Calculated properties

tetragonal K4Rb2Au4BrCl (I-4m2, #119)
functional: r2SCAN+D4
remark: doubtful: it includes the strain energy of another functional's geometry
enthalpy of mixing ΔH_mix from the I4/mmm end members Rb6Au4BrCl and K6Au4BrCl: 2.310 meV per atom